## 4H-SiC in P63mc, Pt_i defect, 4H polytype, charge +1, spin 1/2, about C1 symmetry, nucleus: C with 4 Si at 1.80 to 1.90 Å, 2.84 Å from the atom with the most spin
DD-PBE0 on HSE06 geometries results
isotropic ¹³C hyperfine coupling a: 20.7 MHz
axial ¹³C hyperfine coupling b (A∥ = a + 2b): 5.08 MHz
net spin on the atom (in its Voronoi cell): 0.045 electrons

## bixbyite In2O3 in Ia-3, Ga on In's site next to Ga on In's site, in its lowest form at each charge
hybrid DFT (HSE06) results
remark: the supercell may bias an open shell's anisotropy; not checked against measurements
change in formation energy at a hydrostatic volume change of -1.5% (charge +1, Fermi level at the valence band top): -224 meV
change in formation energy at a hydrostatic volume change of +1.5% (charge +1, Fermi level at the valence band top): 210 meV
change in formation energy at -2% biaxial strain in the (001) plane in the most favourable orientation (charge +1, Fermi level at the valence band top): -366 meV
change in formation energy at +2% biaxial strain in the (001) plane in the most favourable orientation (charge +1, Fermi level at the valence band top): 268 meV
change in formation energy at -1% strain under uniaxial stress along [110] in the most favourable orientation (charge +1, Fermi level at the valence band top): -72 meV
change in formation energy at +1% strain under uniaxial stress along [110] in the most favourable orientation (charge +1, Fermi level at the valence band top): 38 meV

## H2O2* → OOH* + H* on Mo(110) precovered with 1.8 CH2CHCHCH2/nm², periodic surface cell of 1.12 square nanometres
RPBE//rev-vdW-DF2 results
remark: the layer has a lower arrangement that the search missed; only an estimate, as no saddle converged; a reactant or product has no intact minimum
energy of the transition state relative to the gas-phase reactant: 0.21 eV

## As vacancy near the interface of Al2O3 on As-terminated GaAs(001), 9.4 Å into the GaAs from interface 1, the upper As-terminated (001) face of GaAs against Al2O3, at a site bonded to 4 Ga
DFT (r2SCAN) results
remark: one site in one model; one charge is only metastable; the same calculation in HSE06 missed its lab check
transition level above valence band of GaAs (+3/+2): -0.14 eV
transition level above valence band of GaAs (+3/+1): -0.30 eV
transition level above valence band of GaAs (+2/+1): -0.46 eV